Calculated properties

[r2SCAN+rVV10] β-Si3N4(0001) with 6.0 NH2 and 6.0 NH per nm², band of the bend of CH bonded to two C (the 6th highest in wavenumber of 9 such; one mode per cell) at the reacting site after the step N-H* + SiPh(OMe)3 → N-SiPh(OMe)2* + MeOH, 1.5 nm² cell (remark: not checked against measurements; the product may have lower forms): per-cell infrared absorption intensity for light polarized normal to the surface = 0.2 km/mol